* monoclinic AgAlNa4Sn2 (#12): r2SCAN (remark: doubtful: it includes the strain energy of another functional's geometry) formation energy -0.19 eV per atom
* CsCl-type CaHg (#221): RPBE formation energy -0.39 eV per atom [expt.: formation enthalpy = -114 kJ/mol, or -0.589 eV/atom (298 K, Knudsen effusion mass spectrometry)]
* tetragonal CuIr2 (#123): PET-OMat-S (machine-learned potential) formation energy 0.82 eV per atom
* triclinic As2In4NP (#1), P1 chemical order, 50% hetero-pairs: PBE (remark: doubtful: it relaxed to a cell whose proportions differ from the given one's by over 8%) formation energy -0.04 eV per atom